formula  symmetry  case  theory  result
PtNiGeSi(100)  No. 31  3.6 Å film  PBEsol  surface energy 1.40 J/m²
InGa2Al3P6  No. 8  -  PET-MAD-S 1.6 (machine-learned potential)  elastic-constant Debye temperature T_D 428.2 K